crystal & symmetry & functional & calculated VBM–CBM gap [eV] \\
\hline
CdSnSbP & #24 & DFT-HSE06 & 0.38 \\
sodium indium tungstate (NaInW2O8) & #13 & DFT-HSE06 & 4.83 \\
Ga4GeSb2Se & #82 & G0W0 with spin-orbit coupling & 0.64 \\
ordered ZnTe0.25Se0.75 & #160 & DFT-HSE06 & 1.52 \\